Compound & Symmetry & Method & Average volume per atom [Å3/atom] \\
\hline
trigonal Br₃Os₂Th₄ & P3̄m1 & r2SCAN+rVV10 & 29.7 \\